When the (100) surface plane of antiperovskite La3InO is calculated with RPBE, the adsorption energy of atomic nitrogen at the GGA-RPBE level is -1.79 eV.